First-principles data

* thermal CoSi2 ALD on Si-terminated CoSi2(111) with the cobalt amidinate Co(iPr-amd)2 as precursor and SiH2I2 as the subsequent co-reactant, doses: 10 Pa for 2 s then 100 Pa for 10 s, with 5 s purges, iPr-amd: N,N'-diisopropylacetamidinate: a mean-field microkinetic model on rev-vdW-DF2 (worse than guessing on published processes) (remark: this model missed its lab check; growth from the precursor alone may be false; the precursor already loosens a ligand as it lands; the model has no sink for the precursor's carbon, so any that stays limits growth; saturation is unsure, as dense layers rebuild the surface; no growth of CoSi2, with solid C favoured; that may be false, as this functional puts deposition too far uphill; not yet steady) net Co growth per cycle (200 °C) 0.0064 atoms/nm², net Si growth per cycle (200 °C) 0.017 atoms/nm²
* thermal ALD recipe for CoSi on CoSi(100) (Co/Si termination, pulse 1: CpCo(CO)2, pulse 2: SiH3Cl), doses: 10 Pa for 2 s then 100 Pa for 10 s, with 5 s purges: a mean-field microkinetic model on optB88-vdW//rev-vdW-DF2 (worse than guessing on published processes) (remark: this model missed its lab check; growth from the precursor alone may be false; the model has no sink for the precursor's carbon, so any that stays limits growth; some by-products' volatility is assumed; self-limited growth, off the film's composition, with solid SiC favoured) net Co growth per cycle (400 °C) 0.94 atoms/nm², net Si growth per cycle (400 °C) 1.9 atoms/nm²